Task: estimate the r2SCAN result for triclinic CaLuThB₃N₆ (#2).
Answer: shear modulus G 72 GPa and Young's modulus of elasticity 188 GPa

Q: What does r²SCAN+rVV10 give for CsCl-type HoRh(110) on top of cubic ZnS(110) (remark: this method failed a lab check: work of separation)?
A: The ideal work of separation is 1.66 J m⁻².

Task: estimate the r²SCAN+rVV10 result for Fm-3m LiF(100) on P4/nmm LaOF(100), fit 2.
Answer: ideal work of separation 0.494 J m⁻², closest atomic contact across the interface 1.99 Å and interface dipole 0.374 eV

Q: What does r2SCAN give for orthorhombic Ni₃Be₂ZnGe (#63)?
A: The total magnetic moment per atom is 0.00 Bohr magnetons per atom.

Task: estimate the r²SCAN+rVV10 result for body-centered cubic W(100) on top of cubic TiW(100) [bcc (100)], fit 3.
Answer: ideal work of separation 7.77 J m⁻², closest atomic contact across the interface 2.72 Å and ΔΦ (film relative to the substrate) 0.640 eV

Q: What does r2SCAN give for orthorhombic CoNi₃(010) surface (#51)?
A: The electron work function is 4.56 eV.

Task: estimate the r²SCAN+rVV10 with HSE06 band edges result for 4H-CdBr₂(0001) [4H polytype] deposited on orthorhombic Pb₃O₄(110).
Answer: valence band offset ΔE_v (positive if lower in the substrate) -2.22 eV and conduction band offset ΔE_c (positive if lower in the substrate) -0.0712 eV

Task: estimate the r2SCAN result for La-doped Cu at 800 K.
Answer: GB segregation free energy -1.87 eV, E_seg,min -2.42 eV and solute-induced volume change ΔV per solute atom 22.4 Å^3

Q: What does r²SCAN+rVV10 give for hexagonal ZnO(101̄0) on top of M-NdNbO₄(110)?
A: The ideal work of separation is 1.46 J m⁻², the closest atomic contact across the interface is 1.95 Å and the interface dipole is 1.88 eV.

Task: estimate the r²SCAN+rVV10 result for TiO₂(100) (P4₂/mnm) on top of zircon-type ZrSiO₄(110), fit 2.
Answer: ideal work of separation 1.96 J m⁻², closest atomic contact across the interface 1.94 Å and interface dipole -0.118 eV

Q: What does HSE06 + spin-orbit coupling give for the junction between InP₀.₁₈₇₅As₀.₈₁₂₅ and AlSb on a (001) GaSb substrate?
A: The conduction band offset ΔE_c (positive if lower in the first layer) is 1.31 eV, the valence band offset ΔE_v (positive if lower in the second layer) is -0.243 eV, the theoretical E_g(first layer) is 0.393 eV and the theoretical E_g(second layer) is 1.46 eV.

Q: What does r²SCAN+rVV10 give for hexagonal Co(101̄0) on top of orthorhombic MoO₃(100) (remark: this method failed a lab check: work of separation)?
A: The ideal work of separation is 1.47 J m⁻².

Task: estimate the r²SCAN+rVV10 result for hexagonal GaS(0001) on top of trigonal Ge₂Sb₂Te₅(0001).
Answer: ideal work of separation 0.216 J m⁻², closest atomic contact across the interface 3.67 Å and interface dipole -0.00981 eV

Task: estimate the r²SCAN+rVV10 result for cubic CaSe(100) on top of orthorhombic Sc₂Te₃(001).
Answer: ideal work of separation 0.410 J m⁻², closest atomic contact across the interface 2.87 Å and interface dipole -1.12 eV

Q: What does r2SCAN give for orthorhombic CdIn₃GeN₅ (#20)?
A: The cohesive energy of the solid is 3.69 eV atom⁻¹.

Q: What does r²SCAN+rVV10 with HSE06 band edges give for Fm-3m Pt(100) on P4mm BaTiO3(100) (remark: this method failed a lab check: a barrier's change between two metals on one substrate)?
A: The n-SBH is 0.432 eV and the p-SBH is 2.85 eV.